crystal & space group & theory & ΔE$_f$ [eV/atom] \\
\hline
SrSnSO6 & P312 & SevenNet-l3i5+D3(BJ) (machine-learned potential) & -1.7 \\